[RPBE on rescaled r2SCAN geometries] Ru in P63/mmc, B-N pair (interstitial B and interstitial N), 96-site supercell, 2.70 Å apart, sharing 2 host neighbours, B beside 6 Ru, N beside 6 Ru (remark: not checked against measurements; may not be converged with the cell's size): binding energy of the complex (positive if association is favoured) = -0.252 eV